DFT results

At the DFT-PBEsol level, the band of the symmetric C-H stretch of CH3 bonded to N (6 modes per cell) at the reacting site after the step O-H* + Mo(NMe2)4 → O-Mo(NMe2)3* + HNMe2 on low-cristobalite SiO2(101) (single-silanol coverage: 4.9 nm⁻²) (1.6 nm² surface cell) (remark: such values missed their lab check in r2SCAN+rVV10; the product may have lower forms) shows an intensity-weighted harmonic frequency ΣI_iω_i/ΣI_i of 2891 cm⁻¹.

According to DFT-r2SCAN, B on Ga's site next to interstitial N in wurtzite GaN in P63mc (charge +1, Cs symmetry, local vibrational mode: the 8th highest of 8, in a phonon gap) (remark: its lab check passed, but had no case like this) has a harmonic wavenumber of 389 cm⁻¹, a harmonic wavenumber after ¹⁴N → ¹⁵N isotopic substitution at the defect N atom of 385 cm⁻¹, a harmonic vibrational frequency with the defect's ¹¹B replaced by ¹⁰B of 390 cm⁻¹ and a harmonic LVM frequency (¹⁵N instead of ¹⁴N on one atom 1.27 Å away from the defect nitrogen) of 386 cm⁻¹.

At the DFT-PBEsol level, the band of the skeletal bend at C bonded to O and W (mixed with the skeletal bend at W bonded to five C and four Mo; skeletal bend at C bonded to three Mo, O and W; 3 modes per cell) at the reacting site after the step W(CO)6 → W(CO)5* + CO* on adsorbate-free Mo(110) (1.1 nm² surface cell) (remark: such values missed their lab check in r2SCAN+rVV10; the product may have lower forms) shows an intensity-weighted harmonic frequency ΣI_iω_i/ΣI_i of 504 cm⁻¹.

At the rev-vdW-DF2 level, the band of the umbrella of SnH3 bonded to Si (one mode per cell) at the reacting site after the step SnH4(g) → SnH3* + H* (at two bonded surface atoms (bare Si and bare Si)) on H-terminated Si(110) (apart from the reaction site) (1.3 nm² surface cell) (remark: the product may have lower forms) shows a harmonic wavenumber of 640 cm⁻¹.

According to DFT-PBEsol, the band of the Si-H stretch of SiH2 bonded to N and O (the lower in wavenumber of 2 such; one mode per cell) at the reacting site before the step O-H* + O-SiH2(NEt2)* → (O)2SiH2* + HNEt2 (earlier: SiH2(NEt2)2 binds at O-H and loses NEt2 as HNEt2) on amorphous InGaZnO4 surface carrying 6.9 × 10¹⁴ OH/cm² (1.2 nm² surface cell) (remark: such values missed their lab check in r2SCAN+rVV10; one small patch, and a learned potential made the glass) has a harmonic wavenumber of 2052 cm⁻¹.

At the rev-vdW-DF2 level, the band of the antisymmetric C-H stretch of CH3 bonded to C (4 modes per cell) at the reacting site after the step ZnEt* → Zn* + Et* (earlier: ZnEt2 dissociates at its bond to Et) on adsorbate-free Ir(111) (1.0 nm² surface cell) (remark: such values missed their lab check in r2SCAN+rVV10; the product may have lower forms) shows an intensity-weighted harmonic frequency ΣI_iω_i/ΣI_i of 2936 cm⁻¹.

According to DFT-r2SCAN, the Sc–Si complex (ScHf–SiHf) in polar orthorhombic hafnium dioxide in Pca21 (charge -1, C1 symmetry, local vibrational mode: the highest of 2) (remark: its lab check passed, but had no case like this; the structure may be metastable in r2SCAN) has a harmonic wavenumber of 850 cm⁻¹, a harmonic wavenumber for ²⁸Si → ³⁰Si isotopic substitution at the Si atom of the defect of 841 cm⁻¹ and a harmonic vibrational frequency with ¹⁸O substituted for ¹⁶O at an O site 1.67 Å from the defect Si atom of 839 cm⁻¹.

At the r2SCAN+rVV10 level, a gain peak (mostly the C-H stretch of CH3 bonded to N) in the infrared difference spectrum (after less before, reacting groups only, field normal to the surface, 20 cm-1 line width) of the step N-H* + Hf(NMe2)4 → N-Hf(NMe2)3* + HNMe2 on amorphous Si3N4 with 4.3 NH2/nm² and 4.3 NH/nm² (1.2 nm² surface cell) (remark: such values missed their lab check in r2SCAN+rVV10; one small patch, and a learned potential made the glass; the product may have lower forms) shows a harmonic wavenumber of 3062 cm⁻¹.

At the DFT-PBEsol level, the band of the Hf-O stretch of OH bonded to Hf (mixed with the symmetric Al-O stretch of OH bonded to two Al and Hf; one mode per cell) at the reacting site after the step O-HfCl3* + H2O → O-HfCl2(OH)* + HCl (earlier: HfCl4 binds at O-H and loses Cl as HCl) on hydroxylated α-Al2O3(0001) with a bridging OH density of 15.3 nm⁻² (1.4 nm² surface cell) (remark: such values missed their lab check in r2SCAN+rVV10; the product may have lower forms; less sure, as it couples to atoms that were held) shows a harmonic wavenumber of 579 cm⁻¹.

At the RPBE level, the Bi–H complex (Bi_Ge–H_i) in diamond-cubic germanium (at the measured lattice, charge 0, C3v symmetry, local vibrational mode: the 2nd highest of 2, a bend or wag of H across its bond to Ge, 2-fold degenerate) (remark: the cell may be too small) shows a harmonic vibrational frequency (64-site supercell, single k-point) of 712 cm⁻¹.